Relaxed structures from a DFT study of the reaction O-H* + O-In(NMe2)2* → (O)2In(NMe2)* + HNMe2 (later ligand exchange; following O-H* + In(NMe2)3 → O-In(NMe2)2* + HNMe2; the grafted In is bonded to two O of the surface) on hydroxylated bixbyite In2O3(111), with 3.4 bridging OH per nm²

They can include metastable forms and reference structures, such as a clean host or a free molecule. Learned potentials proposed many of the starting structures, and made any amorphous part.

A slab (C4H23In49N2O78), relaxed in r2SCAN+rVV10 with the first 49 atoms held:
156
Lattice="14.3236 0 0 -7.1618 12.4046 0 0 0 27.5" pbc="T T F"
H 4.276 0.312 6.001
H 11.913 3.546 6
H 5.291 8.563 6
H 0.087 6.326 6.257
H -1.729 9.163 6.256
H 1.632 9.319 6.257
O 4.125 0.157 6.938
O 12.12 3.493 6.937
O 5.232 8.755 6.94
O -0.043 6.332 7.211
O 1.694 9.202 7.211
O -1.659 9.272 7.21
O 3.449 5.996 7.622
O -3.696 6.417 7.621
O 0.241 12.394 7.621
O 8.838 3.029 7.812
O 5.363 3.233 7.812
O 7.277 6.14 7.812
O 10.528 0.131 7.859
O 2.008 3.218 7.858
O 8.942 9.053 7.859
In -1.904 5.331 8.169
In 3.492 8.091 8.17
In -1.595 11.385 8.169
In 3.666 1.933 8.328
In 7.031 1.987 8.265
In 10.812 2.209 8.328
In 9.084 5.096 8.265
In 5.364 5.319 8.264
In 7 8.26 8.328
In -0.003 8.269 8.389
In 1.7 5.216 8.525
In -3.497 8.32 8.525
In 1.79 11.269 8.525
In 0.347 2.245 8.673
In -5.394 10.978 8.673
In 5.04 11.583 8.672
O 1.87 0.644 8.817
O 12.826 1.298 8.816
O 6.782 10.46 8.818
O -0.257 4.351 9.133
O 3.517 10.007 9.134
O -3.268 10.448 9.133
O 5.279 0.783 9.196
O 11.002 4.181 9.196
O 5.198 7.437 9.195
O -1.653 7.294 9.305
O 1.667 7.327 9.305
O -0.021 10.185 9.306
O 7.33 2.227 10.347
O 5.455 4.945 10.326
O 8.725 5.168 10.347
O 3.461 2.349 10.515
O 7.454 8.201 10.517
O 10.533 1.834 10.571
O 1.948 4.895 10.673
O -3.898 8.272 10.688
O 1.964 11.66 10.729
O 0.297 2.029 10.837
O -5.548 11.138 10.83
O 5.262 11.638 10.839
In 12.551 1.34 11.138
In 2.046 0.867 11.173
In 5.382 1.312 11.183
In 10.48 4.013 11.227
In 5.567 7.071 11.21
In 6.9 10.172 11.178
In 0.012 4.16 11.283
In -3.578 10.336 11.31
In 3.587 10.32 11.314
In 7.16 4.11 11.388
In 1.787 6.934 11.449
In 0.271 10.482 11.437
In 3.81 4.228 11.456
In 8.908 6.972 11.454
In -2.06 7.389 11.452
In 8.758 1.197 11.572
O -0.283 6.271 11.761
O 1.869 9.038 11.782
O -1.586 9.541 11.786
O -1.91 3.388 11.901
O 5.199 9.035 11.97
O -3.265 12.396 11.96
O 6.851 0.051 12.083
O 10.852 5.902 12.122
O 3.758 6.427 12.127
O 5.553 3.058 12.355
O 6.999 6.017 12.37
O 8.87 3.252 12.469
O 12.654 0.916 13.267
O 1.61 0.969 13.301
O 7.26 10.452 13.268
O 0.31 4.006 13.436
O 9.051 7.478 13.441
O 3.276 4.079 13.46
O -3.876 10.179 13.457
O 3.586 10.654 13.483
O 9.019 0.764 13.712
O 1.49 7.009 13.798
O -1.862 7.619 13.777
In -0.334 6.062 13.949
O 0.366 10.263 13.914
In -1.575 3.089 14.019
In 2.106 9.095 13.95
In -1.799 9.671 13.966
In -3.753 12.335 14.117
In 7.068 0.071 14.199
In 5.402 9.417 14.173
In 10.925 0.17 14.328
In 3.483 6.071 14.328
In 10.658 6.333 14.307
In 7.159 12.363 14.257
In 5.109 3.199 14.422
In 7.273 6.284 14.44
In 8.757 9.283 14.445
In 1.84 2.924 14.492
In 8.837 2.965 14.627
O 6.865 2.11 14.799
O -1.969 5.073 14.785
O 3.783 8.149 14.767
O -1.88 11.589 14.809
O 10.949 2.446 14.863
O 8.946 5.083 14.893
O 5.441 5.245 14.884
O 6.947 8.256 15.039
O 3.609 1.833 15.052
O -0.027 1.974 15.342
O 5.814 11.168 15.412
O -5.419 11.393 15.385
O 2.144 4.806 15.689
O -4.059 8.138 15.668
H 5.129 11.538 16.047
H -0.446 2.108 16.266
H -5.414 11.509 16.341
O 3.754 12.368 16.38
H 2.285 4.798 16.64
H -4.177 8.021 16.615
In 11.012 1.913 16.929
H 8.382 0.567 17.028
N 8.98 2.59 16.995
H 7.059 1.739 17.245
H -1.541 4.482 17.167
H 9.331 4.636 17.363
C 8.102 1.519 17.489
H 7.645 4.146 17.509
N -1.396 2.435 17.628
C 8.679 3.835 17.709
C -1.16 3.837 17.963
H -0.079 4.019 18.05
H 13.277 0.503 18.379
H 8.192 1.4 18.577
C -0.86 1.545 18.652
H 0.227 1.686 18.736
H 8.785 3.712 18.795
H -1.616 4.135 18.918
H 13.037 1.724 19.65

A slab (C2H16In49NO78), relaxed in r2SCAN+rVV10 with the first 49 atoms held:
146
Lattice="14.3236 0 0 -7.1618 12.4046 0 0 0 27.5" pbc="T T F"
H 4.276 0.312 6.001
H 11.913 3.546 6
H 5.291 8.563 6
H 0.086 6.326 6.257
H -1.729 9.163 6.256
H 1.632 9.319 6.257
O 4.125 0.157 6.938
O 12.12 3.493 6.937
O 5.232 8.755 6.94
O -0.043 6.332 7.211
O 1.694 9.202 7.21
O -1.659 9.272 7.21
O 3.449 5.996 7.622
O -3.696 6.416 7.621
O 0.241 12.394 7.621
O 8.838 3.029 7.812
O 5.363 3.233 7.812
O 7.277 6.14 7.812
O 10.528 0.13 7.859
O 2.008 3.218 7.858
O 8.942 9.052 7.859
In -1.904 5.331 8.169
In 3.492 8.091 8.17
In -1.595 11.385 8.169
In 3.666 1.933 8.328
In 7.031 1.986 8.265
In 10.812 2.209 8.328
In 9.084 5.096 8.264
In 5.364 5.319 8.264
In 7 8.26 8.328
In -0.003 8.269 8.389
In 1.7 5.216 8.525
In -3.497 8.32 8.525
In 1.79 11.269 8.525
In 0.347 2.245 8.673
In -5.394 10.978 8.673
In 5.04 11.583 8.672
O 1.87 0.644 8.817
O 12.826 1.298 8.816
O 6.782 10.46 8.818
O -0.257 4.351 9.133
O 3.517 10.007 9.134
O -3.268 10.448 9.133
O 5.279 0.783 9.196
O 11.002 4.181 9.196
O 5.198 7.437 9.195
O -1.653 7.294 9.305
O 1.667 7.327 9.305
O -0.021 10.185 9.306
O 7.287 2.258 10.341
O 5.433 4.95 10.341
O 8.717 5.225 10.331
O 10.54 1.85 10.525
O 3.483 2.366 10.55
O 7.461 8.226 10.527
O 1.947 4.873 10.728
O -3.902 8.262 10.673
O 1.95 11.638 10.692
O 0.277 2.032 10.832
O -5.558 11.134 10.839
O 5.26 11.631 10.828
In 2.042 0.875 11.129
In 5.408 1.3 11.206
In 12.522 1.335 11.187
In 10.505 4.047 11.215
In 5.609 7.092 11.189
In 6.894 10.2 11.189
In -0.013 4.127 11.332
In -3.573 10.303 11.28
In 3.58 10.333 11.316
In 7.154 4.154 11.365
In 1.779 6.924 11.443
In 8.749 1.198 11.463
In 3.812 4.221 11.535
In 8.913 6.996 11.486
In -2.053 7.383 11.451
In 0.266 10.486 11.459
O -0.271 6.256 11.788
O 1.899 8.997 11.786
O -1.595 9.51 11.761
O -3.273 12.361 11.873
O -1.931 3.388 11.982
O 5.214 9.038 11.975
O 6.849 0.051 12.125
O 10.84 5.937 12.134
O 3.787 6.427 12.091
O 5.539 3.085 12.4
O 8.867 3.336 12.371
O 7.001 6.049 12.395
O 1.651 1.06 13.237
O 12.591 0.868 13.26
O 7.22 10.534 13.333
O -3.858 10.136 13.43
O 9.097 0.831 13.455
O 0.293 3.967 13.53
O 9.04 7.541 13.486
O 3.581 10.665 13.462
O 3.328 4.186 13.698
O -1.838 7.607 13.797
O 0.367 10.188 13.778
O 1.553 6.935 13.918
In -0.344 6.03 13.957
In 2.117 9.111 13.968
In -1.755 9.658 13.953
In -3.688 12.239 13.974
In 5.401 9.499 14.134
In -1.725 3.016 14.178
In 3.706 6.223 14.211
In 0.014 0.043 14.29
In -3.657 6.364 14.337
In 0.157 12.398 14.326
In 10.829 0.18 14.447
In 1.882 2.859 14.391
In 8.95 2.972 14.448
In 5.3 3.208 14.488
In 7.356 6.368 14.464
In 8.779 9.392 14.518
O -2.01 5.058 14.765
O 3.83 8.216 14.793
O -1.784 11.578 14.75
O 7.061 2.133 14.91
O 8.976 5.075 14.885
O 5.536 5.298 14.899
O 3.845 1.715 14.959
O 10.816 2.263 15.024
O 6.945 8.362 15.064
O -0.536 1.754 15.44
O 5.405 11.388 15.385
O -5.336 11.722 15.402
O -4.068 8.192 15.677
O 1.904 11.852 15.669
H 0.165 2.12 16.06
H 5.49 11.328 16.343
O 1.632 2.578 16.431
H -4.042 8.165 16.637
H 1.846 12.002 16.617
In 2.71 0.906 16.708
H -2.636 10.596 17.223
H 5.82 0.333 17.482
H -4.278 10.518 17.898
C -3.281 10.938 18.05
N -3.352 12.386 18.164
C 5.141 0.551 18.323
H 5.087 1.637 18.439
H -2.876 10.522 18.982
H 5.6 0.145 19.234

A slab (C2H16In49NO78), relaxed in r2SCAN+rVV10 with the first 49 atoms held:
146
Lattice="14.3236 0 0 -7.1618 12.4046 0 0 0 27.5" pbc="T T F"
H 4.276 0.312 6.001
H 11.913 3.546 6
H 5.291 8.563 6
H 0.086 6.326 6.257
H -1.729 9.163 6.256
H 1.632 9.319 6.257
O 4.125 0.157 6.938
O 12.12 3.493 6.937
O 5.232 8.755 6.94
O -0.043 6.332 7.211
O 1.694 9.202 7.21
O -1.659 9.272 7.21
O 3.449 5.996 7.622
O -3.696 6.416 7.621
O 0.241 12.394 7.621
O 8.838 3.029 7.812
O 5.363 3.233 7.812
O 7.277 6.14 7.812
O 10.528 0.13 7.859
O 2.008 3.218 7.858
O 8.942 9.052 7.859
In -1.904 5.331 8.169
In 3.492 8.091 8.17
In -1.595 11.385 8.169
In 3.666 1.933 8.328
In 7.031 1.986 8.265
In 10.812 2.209 8.328
In 9.084 5.096 8.264
In 5.364 5.319 8.264
In 7 8.26 8.328
In -0.003 8.269 8.389
In 1.7 5.216 8.525
In -3.497 8.32 8.525
In 1.79 11.269 8.525
In 0.347 2.245 8.673
In -5.394 10.978 8.673
In 5.04 11.583 8.672
O 1.87 0.644 8.817
O 12.826 1.298 8.816
O 6.782 10.46 8.818
O -0.257 4.351 9.133
O 3.517 10.007 9.134
O -3.268 10.448 9.133
O 5.279 0.783 9.196
O 11.002 4.181 9.196
O 5.198 7.437 9.195
O -1.653 7.294 9.305
O 1.667 7.327 9.305
O -0.021 10.185 9.306
O 7.286 2.259 10.341
O 5.433 4.949 10.341
O 8.716 5.223 10.331
O 10.539 1.85 10.524
O 3.483 2.366 10.549
O 7.461 8.226 10.527
O 1.947 4.873 10.729
O -3.903 8.263 10.674
O 1.952 11.638 10.691
O 0.277 2.033 10.832
O -5.558 11.135 10.84
O 5.261 11.631 10.828
In 2.041 0.876 11.129
In 5.408 1.3 11.206
In 12.522 1.335 11.186
In 10.505 4.047 11.215
In 5.609 7.091 11.189
In 6.895 10.2 11.189
In -0.015 4.129 11.331
In -3.573 10.305 11.282
In 3.581 10.333 11.315
In 7.152 4.153 11.367
In 1.779 6.924 11.444
In 8.749 1.198 11.462
In 3.812 4.22 11.535
In 8.914 6.995 11.483
In -2.053 7.385 11.451
In 0.267 10.486 11.458
O -0.272 6.258 11.788
O 1.9 8.998 11.785
O -1.594 9.512 11.762
O -3.273 12.362 11.876
O -1.932 3.388 11.981
O 5.216 9.038 11.975
O 6.85 0.051 12.123
O 10.839 5.938 12.133
O 3.788 6.426 12.092
O 5.537 3.082 12.403
O 8.866 3.336 12.371
O 7 6.047 12.395
O 1.65 1.066 13.236
O 12.591 0.868 13.258
O 7.225 10.535 13.335
O -3.858 10.138 13.435
O 9.098 0.83 13.455
O 0.29 3.971 13.527
O 9.04 7.538 13.482
O 3.584 10.665 13.462
O 3.329 4.183 13.698
O -1.841 7.61 13.798
O 0.371 10.188 13.777
O 1.553 6.934 13.915
In -0.346 6.033 13.956
In 2.119 9.111 13.967
In -1.752 9.661 13.954
In -3.685 12.244 13.979
In 5.402 9.501 14.135
In -1.726 3.018 14.176
In 3.707 6.222 14.211
In 0.015 0.047 14.287
In -3.658 6.365 14.336
In 0.16 12.399 14.324
In 10.831 0.181 14.447
In 1.877 2.865 14.391
In 8.949 2.972 14.448
In 5.294 3.202 14.493
In 7.353 6.364 14.463
In 8.778 9.386 14.511
O -1.78 11.582 14.747
O -2.011 5.06 14.764
O 3.831 8.215 14.792
O 7.059 2.132 14.908
O 8.975 5.076 14.885
O 5.534 5.294 14.9
O 3.837 1.71 14.981
O 10.815 2.265 15.022
O 6.945 8.36 15.061
O -0.538 1.757 15.439
O 5.411 11.389 15.384
O -5.328 11.737 15.402
O -4.071 8.194 15.686
O 1.913 11.85 15.668
H 0.159 2.135 16.056
H 5.503 11.332 16.342
O 1.62 2.609 16.428
H -4.115 8.12 16.644
H 1.865 12.002 16.616
In 2.664 0.913 16.721
H -3.679 10.511 17.335
H -2.067 11.124 17.73
C -3.107 11.061 18.087
N -3.713 12.356 18.335
H 5.256 0.901 18.993
H -3.105 10.473 19.016
C 4.211 0.727 19.295
H 3.741 1.697 19.468
H 4.238 0.196 20.256

A slab (C2H16In49NO78), relaxed in r2SCAN+rVV10 with the first 49 atoms held:
146
Lattice="14.3236 0 0 -7.1618 12.4046 0 0 0 27.5" pbc="T T F"
H 4.276 0.312 6.001
H 11.913 3.546 6
H 5.291 8.563 6
H 0.086 6.326 6.257
H -1.729 9.163 6.256
H 1.632 9.319 6.257
O 4.125 0.157 6.938
O 12.12 3.493 6.937
O 5.232 8.755 6.94
O -0.043 6.332 7.211
O 1.694 9.202 7.21
O -1.659 9.272 7.21
O 3.449 5.996 7.622
O -3.696 6.416 7.621
O 0.241 12.394 7.621
O 8.838 3.029 7.812
O 5.363 3.233 7.812
O 7.277 6.14 7.812
O 10.528 0.13 7.859
O 2.008 3.218 7.858
O 8.942 9.052 7.859
In -1.904 5.331 8.169
In 3.492 8.091 8.17
In -1.595 11.385 8.169
In 3.666 1.933 8.328
In 7.031 1.986 8.265
In 10.812 2.209 8.328
In 9.084 5.096 8.264
In 5.364 5.319 8.264
In 7 8.26 8.328
In -0.003 8.269 8.389
In 1.7 5.216 8.525
In -3.497 8.32 8.525
In 1.79 11.269 8.525
In 0.347 2.245 8.673
In -5.394 10.978 8.673
In 5.04 11.583 8.672
O 1.87 0.644 8.817
O 12.826 1.298 8.816
O 6.782 10.46 8.818
O -0.257 4.351 9.133
O 3.517 10.007 9.134
O -3.268 10.448 9.133
O 5.279 0.783 9.196
O 11.002 4.181 9.196
O 5.198 7.437 9.195
O -1.653 7.294 9.305
O 1.667 7.327 9.305
O -0.021 10.185 9.306
O 7.286 2.258 10.341
O 5.434 4.949 10.341
O 8.716 5.223 10.331
O 10.539 1.849 10.525
O 3.483 2.366 10.548
O 7.461 8.226 10.529
O 1.947 4.873 10.728
O -3.903 8.262 10.673
O 1.952 11.637 10.692
O 0.276 2.033 10.831
O -5.558 11.136 10.839
O 5.261 11.631 10.829
In 2.041 0.877 11.128
In 5.408 1.299 11.206
In 12.522 1.335 11.189
In 10.504 4.046 11.215
In 5.609 7.092 11.189
In 6.895 10.201 11.191
In -0.016 4.129 11.329
In -3.574 10.305 11.279
In 3.581 10.333 11.316
In 7.152 4.152 11.368
In 1.78 6.923 11.443
In -2.054 7.383 11.45
In 8.749 1.197 11.463
In 3.813 4.22 11.534
In 8.913 6.995 11.485
In 0.268 10.485 11.459
O -0.271 6.259 11.786
O 1.901 8.997 11.786
O -1.595 9.511 11.759
O -3.274 12.363 11.876
O -1.934 3.387 11.982
O 5.216 9.04 11.976
O 6.85 0.049 12.124
O 10.839 5.936 12.132
O 3.788 6.426 12.092
O 5.537 3.081 12.405
O 8.866 3.335 12.372
O 7 6.048 12.396
O 1.65 1.069 13.234
O 12.593 0.868 13.262
O 7.225 10.537 13.337
O -3.86 10.136 13.428
O 9.099 0.83 13.455
O 0.288 3.973 13.521
O 9.042 7.536 13.486
O 3.583 10.665 13.465
O 3.333 4.181 13.696
O -1.84 7.607 13.794
O 0.368 10.186 13.779
O 1.555 6.933 13.916
In -1.756 9.658 13.948
In -0.346 6.032 13.955
In 2.118 9.109 13.968
In -3.694 12.241 13.977
In 5.403 9.501 14.135
In -1.726 3.017 14.177
In 3.708 6.221 14.212
In 0.019 0.048 14.294
In -3.656 6.363 14.336
In 0.159 12.397 14.325
In 10.829 0.18 14.449
In 1.873 2.87 14.384
In 8.948 2.97 14.448
In 5.293 3.201 14.496
In 7.354 6.363 14.464
In 8.781 9.387 14.513
O -1.785 11.578 14.743
O -2.01 5.059 14.766
O 3.832 8.214 14.792
O 7.057 2.13 14.907
O 8.975 5.074 14.886
O 5.535 5.293 14.902
O 3.835 1.704 14.985
O 10.815 2.263 15.025
O 6.945 8.359 15.06
O -0.53 1.763 15.441
O 5.413 11.389 15.389
O -5.32 11.745 15.405
O -4.058 8.206 15.673
O 1.903 11.854 15.673
H 0.167 2.147 16.055
H 5.503 11.327 16.346
O 1.623 2.641 16.423
H -4.05 8.178 16.635
H 1.844 12.025 16.617
In 2.689 0.956 16.723
H -2.491 11.13 17.061
C -2.871 11.243 18.079
N 3.751 0.171 18.275
H -3.601 10.439 18.273
H -2.031 11.088 18.772
C 3.254 0.359 19.624
H 2.849 1.366 19.753
H -4.687 12.04 19.917
H 4.082 0.243 20.338

A slab (C2H16In49NO78), relaxed in r2SCAN+rVV10 with the first 49 atoms held:
146
Lattice="14.3236 0 0 -7.1618 12.4046 0 0 0 27.5" pbc="T T F"
H 4.276 0.312 6.001
H 11.913 3.546 6
H 5.291 8.563 6
H 0.086 6.326 6.257
H -1.729 9.163 6.256
H 1.632 9.319 6.257
O 4.125 0.157 6.938
O 12.12 3.493 6.937
O 5.232 8.755 6.94
O -0.043 6.332 7.211
O 1.694 9.202 7.21
O -1.659 9.272 7.21
O 3.449 5.996 7.622
O -3.696 6.416 7.621
O 0.241 12.394 7.621
O 8.838 3.029 7.812
O 5.363 3.233 7.812
O 7.277 6.14 7.812
O 10.528 0.13 7.859
O 2.008 3.218 7.858
O 8.942 9.052 7.859
In -1.904 5.331 8.169
In 3.492 8.091 8.17
In -1.595 11.385 8.169
In 3.666 1.933 8.328
In 7.031 1.986 8.265
In 10.812 2.209 8.328
In 9.084 5.096 8.264
In 5.364 5.319 8.264
In 7 8.26 8.328
In -0.003 8.269 8.389
In 1.7 5.216 8.525
In -3.497 8.32 8.525
In 1.79 11.269 8.525
In 0.347 2.245 8.673
In -5.394 10.978 8.673
In 5.04 11.583 8.672
O 1.87 0.644 8.817
O 12.826 1.298 8.816
O 6.782 10.46 8.818
O -0.257 4.351 9.133
O 3.517 10.007 9.134
O -3.268 10.448 9.133
O 5.279 0.783 9.196
O 11.002 4.181 9.196
O 5.198 7.437 9.195
O -1.653 7.294 9.305
O 1.667 7.327 9.305
O -0.021 10.185 9.306
O 7.275 2.265 10.342
O 5.435 4.947 10.34
O 8.725 5.229 10.338
O 10.51 1.835 10.506
O 7.471 8.229 10.535
O 3.467 2.358 10.555
O 1.967 4.902 10.685
O -3.871 8.255 10.707
O 1.944 11.645 10.691
O 0.279 2.008 10.823
O -5.546 11.128 10.848
O 5.257 11.634 10.826
In 12.519 1.33 11.112
In 2.038 0.871 11.184
In 5.385 1.302 11.212
In 10.462 4.05 11.197
In -0.015 4.164 11.247
In 5.614 7.094 11.189
In 6.898 10.207 11.192
In -3.565 10.322 11.323
In 3.576 10.34 11.307
In 7.132 4.151 11.375
In 8.728 1.195 11.457
In 3.795 4.228 11.537
In 1.791 6.946 11.455
In 8.928 6.997 11.489
In -2.015 7.356 11.492
In 0.254 10.485 11.465
O -0.248 6.267 11.831
O 1.897 9.042 11.775
O -1.6 9.489 11.818
O 12.351 3.374 11.857
O 5.214 9.052 11.964
O -3.276 12.38 11.953
O 6.844 0.051 12.125
O 3.81 6.448 12.079
O 10.885 5.899 12.198
O 5.523 3.081 12.409
O 8.851 3.338 12.374
O 7.022 6.051 12.391
O 12.593 0.879 13.234
O 1.642 0.99 13.32
O 0.249 3.891 13.283
O 7.19 10.567 13.34
O 9.082 0.855 13.465
O 9.081 7.498 13.49
O -3.862 10.191 13.499
O 3.602 10.694 13.471
O 3.269 4.226 13.649
O 1.629 7.016 13.794
O 0.354 10.206 13.814
In -1.699 2.952 13.936
O -1.762 7.526 13.922
In 2.125 9.14 13.96
In -1.771 9.633 14.001
In -0.117 5.899 14.086
In 5.409 9.505 14.119
In -3.689 12.366 14.121
In 3.682 6.235 14.214
In 7.291 0.011 14.328
In -0.027 0.112 14.295
In 8.939 2.961 14.442
In -3.587 6.344 14.372
In 10.803 0.19 14.45
In 1.765 2.969 14.491
In 5.198 3.207 14.496
In 7.367 6.326 14.46
In 8.768 9.334 14.469
O 3.845 8.249 14.803
O -1.805 11.601 14.781
O 7.02 2.151 14.89
O 9.034 5.063 14.908
O 5.529 5.296 14.886
O 3.621 1.893 15.025
O 10.875 2.288 14.981
O -1.856 4.9 14.974
O 6.949 8.335 15.03
O -0.14 2.084 15.365
O -5.486 11.454 15.417
O 5.435 11.507 15.411
O 1.043 4.731 15.717
O -4.065 8.144 15.705
O 1.905 11.904 15.686
H 5.492 11.444 16.371
H -5.39 11.583 16.367
In -0.581 3.876 16.564
H 1.855 12.023 16.639
H -4.109 8.061 16.662
H 10.907 3.316 17.27
C 11.283 3.789 18.18
H 10.99 4.852 18.16
N -1.604 3.58 18.305
H 10.778 3.333 19.043
C -1.077 4.22 19.498
H -1.261 5.306 19.546
H -0.001 4.054 19.585
H -1.552 3.778 20.385

A slab (C2H16In49NO78), relaxed in r2SCAN+rVV10 with the first 49 atoms held:
146
Lattice="14.3236 0 0 -7.1618 12.4046 0 0 0 27.5" pbc="T T F"
H 4.276 0.312 6.001
H 11.913 3.546 6
H 5.291 8.563 6
H 0.086 6.326 6.257
H -1.729 9.163 6.256
H 1.632 9.319 6.257
O 4.125 0.157 6.938
O 12.12 3.493 6.937
O 5.232 8.755 6.94
O -0.043 6.332 7.211
O 1.694 9.202 7.21
O -1.659 9.272 7.21
O 3.449 5.996 7.622
O -3.696 6.416 7.621
O 0.241 12.394 7.621
O 8.838 3.029 7.812
O 5.363 3.233 7.812
O 7.277 6.14 7.812
O 10.528 0.13 7.859
O 2.008 3.218 7.858
O 8.942 9.052 7.859
In -1.904 5.331 8.169
In 3.492 8.091 8.17
In -1.595 11.385 8.169
In 3.666 1.933 8.328
In 7.031 1.986 8.265
In 10.812 2.209 8.328
In 9.084 5.096 8.264
In 5.364 5.319 8.264
In 7 8.26 8.328
In -0.003 8.269 8.389
In 1.7 5.216 8.525
In -3.497 8.32 8.525
In 1.79 11.269 8.525
In 0.347 2.245 8.673
In -5.394 10.978 8.673
In 5.04 11.583 8.672
O 1.87 0.644 8.817
O 12.826 1.298 8.816
O 6.782 10.46 8.818
O -0.257 4.351 9.133
O 3.517 10.007 9.134
O -3.268 10.448 9.133
O 5.279 0.783 9.196
O 11.002 4.181 9.196
O 5.198 7.437 9.195
O -1.653 7.294 9.305
O 1.667 7.327 9.305
O -0.021 10.185 9.306
O 7.282 2.254 10.343
O 5.422 4.938 10.342
O 8.715 5.228 10.331
O 10.55 1.845 10.52
O 7.456 8.212 10.519
O 3.483 2.354 10.554
O 1.945 4.872 10.718
O -3.903 8.279 10.678
O 1.955 11.636 10.686
O 0.289 2.03 10.843
O -5.555 11.14 10.841
O 5.248 11.639 10.832
In 2.055 0.867 11.168
In 5.392 1.279 11.224
In 12.536 1.331 11.189
In 10.502 4.059 11.206
In 5.598 7.071 11.184
In 6.879 10.184 11.156
In -0.025 4.145 11.304
In -3.569 10.335 11.308
In 3.574 10.327 11.309
In 8.758 1.199 11.448
In 7.15 4.146 11.36
In 1.775 6.923 11.437
In 0.272 10.486 11.447
In 3.801 4.205 11.547
In 8.915 7.005 11.485
In -2.06 7.406 11.452
O -0.279 6.276 11.772
O 1.888 9 11.789
O -1.58 9.524 11.753
O 5.172 9.011 11.931
O -1.943 3.382 11.959
O -3.279 12.382 11.986
O 6.874 0.053 12.12
O 10.841 5.944 12.139
O 3.774 6.413 12.092
O 5.543 3.076 12.413
O 8.878 3.334 12.357
O 6.994 6.033 12.394
O 12.67 0.901 13.302
O 1.665 1.05 13.287
O 7.14 10.478 13.252
O 9.159 0.828 13.435
O -3.814 10.108 13.438
O 0.251 4.011 13.467
O 9.023 7.539 13.487
O 3.595 10.657 13.466
O 3.298 4.157 13.686
O -1.84 7.629 13.801
O 0.374 10.205 13.795
In -0.363 6.058 13.946
O 1.538 6.941 13.91
In -1.753 9.696 13.944
In 2.114 9.104 13.963
In -1.702 3.039 14.133
In 5.393 9.459 14.095
In 3.665 6.194 14.205
In -3.765 12.228 14.174
In -3.663 6.377 14.342
In -7.109 12.353 14.277
In 0.187 12.399 14.295
In 10.867 0.168 14.44
In 1.763 2.876 14.381
In 9.013 2.964 14.419
In 5.367 3.213 14.501
In 7.35 6.366 14.454
In 8.771 9.392 14.53
O 7.126 2.115 14.833
O -2.016 5.059 14.766
O 3.816 8.196 14.79
O -1.779 11.627 14.777
O 8.969 5.057 14.892
O 5.512 5.307 14.911
O 10.884 2.255 15.044
O 3.77 1.807 15.089
O 6.918 8.338 15.065
O -0.181 1.904 15.325
O -5.456 11.424 15.273
O 5.435 11.411 15.391
O -4.087 8.11 15.705
O 1.934 11.886 15.671
H 0.056 2.173 16.224
H 5.529 11.299 16.343
O 1.743 3.483 16.434
H 1.883 12 16.623
H -4.119 8.017 16.66
In 3.465 2.771 16.953
H 5.762 0.89 17.057
N 5.463 2.962 17.285
H 7.216 1.84 17.367
C 6.162 1.727 17.636
H 7.045 4.252 17.677
H 5.463 5.024 17.701
C 6 4.12 17.987
H 6.093 1.5 18.707
H 5.983 4.006 19.078
